monoclinic V₃Sn₅Ge (C2) by BLYP (remark: doubtful: it includes the strain energy of another functional's geometry) => enthalpy of formation 0.4 eV/atom
LaBS3 (P21/m), (100) surface, 20.1 Å film by LDA => CBM depth below vacuum 4.2 eV